According to DFT (r2SCAN), Mn₂Be₃Si (P6₃/mmc, no. 194) has a shear modulus of elasticity of 145.9 GPa and an E of 324 GPa.
At the r²SCAN+U level, BiFeF₆ (R-3, no. 148) shows a largest site-resolved magnetic moment of 4.10 μB, a saturation magnetization of 0.00 T and a FM stabilisation energy against the most favourable competing order of -6 meV per magnetic atom.
According to DFT (r2SCAN), AgAl₃Te₅ (Cc, no. 9) has a net magnetization of 0.00 μB per atom.
At the r²SCAN+rVV10 level, 2H-NbS₂ (P6₃/mmc, no. 194) shows a ΔHf of -1.23 eV atom⁻¹. In the lab, NbS2 (phase not stated) shows a formation enthalpy of -356 kJ/mol (298.15 K).